First-principles data

According to BEEF-vdW, GaZnNiSr [R3m] has a formation energy of -0.32 eV per atom.
According to AM05, BiAg2In [Pmmn] (remark: doubtful: it includes the strain energy of another functional's geometry) has a formation energy of 0.05 eV per atom.
At the SevenNet-l3i5 (machine-learned potential) level, InAu2Hf [P4/mmm] (remark: doubtful: it relaxed to a cell whose proportions differ from the given one's by over 8%) shows a bulk modulus of 100 GPa.
At the LDA level, NiIrSb [P4/nmm] shows a density of states within about 0.2 eV of the Fermi level of 0.177 states/eV per atom.